Computed values

crystal & space group & functional & result \\
\hline
YGa7(BF4)8 & I-42m & DFT (r2SCAN) & calculated Eg 1.20 eV \\
MgGaAlTe4 & I-4, #82 & DFT (r2SCAN) & ΔEf -0.66 eV per atom \\